When an isolated slab with 8 metal-atom layers built from bulk ferroelectric Pca21 ZrO2 in the (011) orientation (polar c axis, +1.5% in-plane biaxial strain, unpassivated, face labels refer to the polarization before relaxation) is calculated with r2SCAN+rVV10 (remark: not checked against measurements; the film left that phase as it relaxed, and what it became depends on the search; the k-mesh can miss a band edge), the ionization energy I at the face with positive polarization charge is 6.29 eV, the ionization energy of the negative polar surface is 6.29 eV, the P+ surface electron affinity is 2.06 eV, the electron affinity (negative polarization face) is 2.05 eV and the theoretical band gap (counting any surface states) is 4.23 eV. When an unsupported (010) nanosheet comprising 6 cationic layers of orthorhombic Pbcn-Hf0.5Zr0.5O2 (Miller indices referred to a 4.9 × 5.7 × 5.2 Å cell, alternating Hf and Zr planes, 1 H2O adsorbed per 26 Å² cell on each surface) is calculated with HSE06 on r2SCAN+rVV10 geometries (remark: this method missed its lab check; it may have no barrier to the lower form; sensitive to the arrangement of H; only metastable; the k-mesh can miss a band edge), the bulk-referenced ionization potential on the side with the higher vacuum level is 8.66 eV and the ionization energy from the bulk VBM at the surface with the lower vacuum level is 8.30 eV. When an isolated slab with 7 metal-atom layers built from bulk ferroelectric Pca21 HfO2 in the (101) orientation (c as the polar axis, unpassivated) is calculated with one-shot HSE06 on r2SCAN+rVV10 orbitals and geometries (remark: not checked against measurements; it may have no barrier to the lower form; only metastable; the k-mesh can miss a band edge), the ionization energy I at the face with positive polarization charge is 5.21 eV, the ionization energy of the negative polar surface is 7.51 eV, the P+ surface electron affinity is 1.62 eV, the electron affinity (negative polarization face) is 3.92 eV and the theoretical band gap (counting any surface states) is 3.59 eV.